Calculated properties

[r2SCAN with spin–orbit coupling] HfFe4Ir (space group F-43m, cubic): μ_orb of Hf (spins ∥ a) = -0.038 Bohr magnetons, μ_orb of Fe (spins ∥ a) = 0.072 Bohr magnetons, μ_orb of Ir (spins ∥ a) = 0.152 Bohr magnetons